Simulation summary

When SrMnRuP2 (I-4m2) is calculated with r2SCAN meta-GGA, the V$_{zz}$(Sr) is -2.92 ×10²¹ V/m², the Sr quadrupolar asymmetry parameter η$_Q$ is 0.33, the unsigned quadrupole coupling constant (QCC) of Sr is 21.5 MHz, the highest nuclear quadrupole resonance frequency of strontium is 3.55 MHz, the V$_{zz}$(Mn) is 3.07 ×10²¹ V/m² and the Mn quadrupolar asymmetry parameter η$_Q$ is 0.93.
When C$_{15}$H$_{13}$NO$_5$S (P-1) is calculated with r2SCAN+rVV10, the V$_{zz}$(N) is -2.52 ×10²¹ V/m², the N quadrupolar asymmetry parameter η$_Q$ is 0.07, the unsigned quadrupole coupling constant (QCC) of N is 1.24 MHz, the highest nuclear quadrupole resonance frequency of nitrogen is 0.955 MHz, the V$_{zz}$(S) is -18.2 ×10²¹ V/m² and the S quadrupolar asymmetry parameter η$_Q$ is 0.20.
We ran r2SCAN meta-GGA on Ca$_2$Ni$_2$GeSi (P4mm) and found that its V$_{zz}$(Ni) is 0.35 ×10²¹ V/m², its Ni quadrupolar asymmetry parameter η$_Q$ is 0.82, its unsigned quadrupole coupling constant (QCC) of Ni is 1.38 MHz, its highest nuclear quadrupole resonance frequency of nickel is 0.767 MHz, its V$_{zz}$(Ge) is 1.61 ×10²¹ V/m² and its Ge quadrupolar asymmetry parameter η$_Q$ is 0.00.
When Er$_2$Au$_2$In (P4/mbm) is calculated with r2SCAN meta-GGA, the V$_{zz}$(In) is 7.05 ×10²¹ V/m², the In quadrupolar asymmetry parameter η$_Q$ is 0.00, the unsigned quadrupole coupling constant (QCC) of In is 132 MHz and the highest nuclear quadrupole resonance frequency of indium is 21.9 MHz.
When CaMg$_3$Br$_8$ (R-3m) is calculated with r2SCAN+rVV10, the V$_{zz}$(Ca) is 0.73 ×10²¹ V/m², the Ca quadrupolar asymmetry parameter η$_Q$ is 0.00, the unsigned quadrupole coupling constant (QCC) of Ca is 0.716 MHz, the highest nuclear quadrupole resonance frequency of calcium is 0.154 MHz, the V$_{zz}$(Mg) is 0.28 ×10²¹ V/m² and the Mg quadrupolar asymmetry parameter η$_Q$ is 0.82.
When ThI3Cl (C2/m) is calculated with r2SCAN+rVV10, the V$_{zz}$(Th) is -14.4 ×10²¹ V/m², the Th quadrupolar asymmetry parameter η$_Q$ is 0.27, the unsigned quadrupole coupling constant (QCC) of Th is 1082 MHz, the highest nuclear quadrupole resonance frequency of thorium is 320 MHz, the V$_{zz}$(Cl) is 4.83 ×10²¹ V/m² and the Cl quadrupolar asymmetry parameter η$_Q$ is 0.95.
We ran r2SCAN meta-GGA on Pt$_6$ZnBi (P4/mmm) and found that its V$_{zz}$(Zn) is -0.27 ×10²¹ V/m², its Zn quadrupolar asymmetry parameter η$_Q$ is 0.00, its unsigned quadrupole coupling constant (QCC) of Zn is 0.791 MHz, its highest nuclear quadrupole resonance frequency of zinc is 0.237 MHz, its V$_{zz}$(Bi) is 11.4 ×10²¹ V/m² and its Bi quadrupolar asymmetry parameter η$_Q$ is 0.00.
When Y$_8$PdTe$_4$Se$_3$ (R-3m) is calculated with r2SCAN+rVV10, the V$_{zz}$(Se) is 2.84 ×10²¹ V/m² and the Se quadrupolar asymmetry parameter η$_Q$ is 0.61.
We ran r2SCAN meta-GGA on Co4Ga3Sn (R-3m) and found that its V$_{zz}$(Sn) is 1.07 ×10²¹ V/m² and its Sn quadrupolar asymmetry parameter η$_Q$ is 0.00.
When Hf$_4$ZrMnSb$_2$ (I4/mcm) is calculated with r2SCAN meta-GGA, the V$_{zz}$(Hf) is 12.0 ×10²¹ V/m², the Hf quadrupolar asymmetry parameter η$_Q$ is 0.39, the unsigned quadrupole coupling constant (QCC) of Hf is 974 MHz, the highest nuclear quadrupole resonance frequency of hafnium is 205 MHz, the V$_{zz}$(Zr) is 6.16 ×10²¹ V/m² and the Zr quadrupolar asymmetry parameter η$_Q$ is 0.00.
When C$_{14}$H$_{12}$F$_2$N$_6$O$_2$S (P-1) is calculated with r2SCAN+rVV10, the V$_{zz}$(S) is 3.65 ×10²¹ V/m², the S quadrupolar asymmetry parameter η$_Q$ is 0.89, the unsigned quadrupole coupling constant (QCC) of S is 6.12 MHz and the highest nuclear quadrupole resonance frequency of sulfur is 3.44 MHz.
We ran r2SCAN meta-GGA on Sr3Zn4Ga2 (C2/m) and found that its V$_{zz}$(Ga) is 7.51 ×10²¹ V/m², its Ga quadrupolar asymmetry parameter η$_Q$ is 0.18, its unsigned quadrupole coupling constant (QCC) of Ga is 31.1 MHz and its highest nuclear quadrupole resonance frequency of gallium is 15.6 MHz.
We ran r2SCAN+rVV10 on BaAu2SbAs (P21/m) and found that its V$_{zz}$(Ba) is -2.77 ×10²¹ V/m², its Ba quadrupolar asymmetry parameter η$_Q$ is 0.41, its unsigned quadrupole coupling constant (QCC) of Ba is 15.8 MHz, its highest nuclear quadrupole resonance frequency of barium is 8.13 MHz, its V$_{zz}$(Sb) is -7.11 ×10²¹ V/m² and its Sb quadrupolar asymmetry parameter η$_Q$ is 0.61.
When Rb$_2$VSe$_2$S (C2/m) is calculated with r2SCAN+rVV10, the V$_{zz}$(V) is 6.64 ×10²¹ V/m², the V quadrupolar asymmetry parameter η$_Q$ is 0.43, the unsigned quadrupole coupling constant (QCC) of V is 8.35 MHz, the highest nuclear quadrupole resonance frequency of vanadium is 1.75 MHz, the V$_{zz}$(S) is -1.90 ×10²¹ V/m² and the S quadrupolar asymmetry parameter η$_Q$ is 0.37.
We ran r2SCAN+rVV10 on Tl$_2$BaI$_4$ (Cmmm) and found that its V$_{zz}$(Tl) is 1.74 ×10²¹ V/m², its Tl quadrupolar asymmetry parameter η$_Q$ is 0.51, its V$_{zz}$(Ba) is 1.70 ×10²¹ V/m², its Ba quadrupolar asymmetry parameter η$_Q$ is 0.83, its unsigned quadrupole coupling constant (QCC) of Ba is 9.70 MHz and its highest nuclear quadrupole resonance frequency of barium is 5.38 MHz.
When RbNa$_3$Ga$_4$Se$_6$ (C2/m) is calculated with r2SCAN+rVV10, the V$_{zz}$(Rb) is -3.03 ×10²¹ V/m², the Rb quadrupolar asymmetry parameter η$_Q$ is 0.27, the unsigned quadrupole coupling constant (QCC) of Rb is 9.77 MHz, the highest nuclear quadrupole resonance frequency of rubidium is 4.95 MHz, the V$_{zz}$(Ga) is -8.50 ×10²¹ V/m² and the Ga quadrupolar asymmetry parameter η$_Q$ is 0.07.
When LaRu$_2$GeAs (I4mm) is calculated with r2SCAN meta-GGA, the V$_{zz}$(La) is -11.4 ×10²¹ V/m², the La quadrupolar asymmetry parameter η$_Q$ is 0.00, the unsigned quadrupole coupling constant (QCC) of La is 56.6 MHz, the highest nuclear quadrupole resonance frequency of lanthanum is 12.1 MHz, the V$_{zz}$(Ru) is 1.20 ×10²¹ V/m² and the Ru quadrupolar asymmetry parameter η$_Q$ is 0.83.
We ran r2SCAN+U on CaMoF$_6$ (C2/m) and found that its V$_{zz}$(Ca) is -1.83 ×10²¹ V/m², its Ca quadrupolar asymmetry parameter η$_Q$ is 0.04, its unsigned quadrupole coupling constant (QCC) of Ca is 1.81 MHz, its highest nuclear quadrupole resonance frequency of calcium is 0.387 MHz, its V$_{zz}$(Mo) is -17.1 ×10²¹ V/m² and its Mo quadrupolar asymmetry parameter η$_Q$ is 0.01.
We ran r2SCAN meta-GGA on Hf$_2$FeCu$_3$Al$_2$ (P3m1) and found that its V$_{zz}$(Fe) is -3.22 ×10²¹ V/m² and its Fe quadrupolar asymmetry parameter η$_Q$ is 0.00.
We ran r2SCAN+rVV10 on Ag$_3$SbSe$_2$S$_2$ (C2) and found that its V$_{zz}$(Sb) is -2.55 ×10²¹ V/m², its Sb quadrupolar asymmetry parameter η$_Q$ is 0.41, its unsigned quadrupole coupling constant (QCC) of Sb is 33.4 MHz, its highest nuclear quadrupole resonance frequency of antimony is 9.73 MHz, its V$_{zz}$(Se) is 39.0 ×10²¹ V/m² and its Se quadrupolar asymmetry parameter η$_Q$ is 0.37.
When Zr$_4$Cr (I4/m) is calculated with r2SCAN meta-GGA, the V$_{zz}$(Zr) is 1.86 ×10²¹ V/m², the Zr quadrupolar asymmetry parameter η$_Q$ is 0.39, the unsigned quadrupole coupling constant (QCC) of Zr is 7.91 MHz, the highest nuclear quadrupole resonance frequency of zirconium is 2.31 MHz, the V$_{zz}$(Cr) is -0.42 ×10²¹ V/m² and the Cr quadrupolar asymmetry parameter η$_Q$ is 0.86.
We ran r2SCAN meta-GGA on CaAgBiS$_3$ (P2$_1$/m) and found that its V$_{zz}$(Bi) is -14.7 ×10²¹ V/m², its Bi quadrupolar asymmetry parameter η$_Q$ is 0.25, its unsigned quadrupole coupling constant (QCC) of Bi is 150 MHz and its highest nuclear quadrupole resonance frequency of bismuth is 24.9 MHz.
When VRh (P4/mmm) is calculated with r2SCAN meta-GGA, the V$_{zz}$(V) is 1.09 ×10²¹ V/m², the V quadrupolar asymmetry parameter η$_Q$ is 0.00, the unsigned quadrupole coupling constant (QCC) of V is 1.38 MHz, the highest nuclear quadrupole resonance frequency of vanadium is 0.295 MHz, the V$_{zz}$(Rh) is 5.08 ×10²¹ V/m² and the Rh quadrupolar asymmetry parameter η$_Q$ is 0.00.
We ran r2SCAN meta-GGA on Zr$_6$CuBi$_2$ (P-62m) and found that its V$_{zz}$(Cu) is -0.33 ×10²¹ V/m², its Cu quadrupolar asymmetry parameter η$_Q$ is 0.00, its unsigned quadrupole coupling constant (QCC) of Cu is 1.76 MHz, its highest nuclear quadrupole resonance frequency of copper is 0.880 MHz, its V$_{zz}$(Bi) is 7.85 ×10²¹ V/m² and its Bi quadrupolar asymmetry parameter η$_Q$ is 0.00.